Calculated properties

When Hf3Zr3TiN8 (R-3m) is calculated with DFT-r2SCAN, the CIE L* is 62, the a* value is 52, the yellowness (b*) is 13 and the chroma in the CIE L*a*b* colour space is 53.